Calculated properties

When trigonal PdNa2C2 [P-3m1, no. 164] (at 10 GPa) is calculated with BLYP, the hole mass (harmonic mean over directions) is 1.771 m_e.